When the gas-phase ion-pair formation e⁻ + (SiMeCl2)2 → CH3SiClSiCl2CH3⁺ (rearranged) + Cl⁻ + e⁻ (parent molecule: 1,1,2,2-tetrachloro-1,2-dimethyldisilane) is calculated with ωB97M-V//ωB97X-D3(BJ) (remark: not checked against measurements), the thermochemical threshold energy at 0 K is 7.87 eV. We ran r²SCAN on a single NbOBr2 sheet adopting the NbOI2 crystal structure (at +4% strain along the metal-oxygen chain axis with the other axis held, relaxed from a polar start) (remark: the same calculation in r2SCAN+rVV10 missed its lab check) and found that its polar displacement of the metals along the metal-oxygen chain axis is 0.249 Å.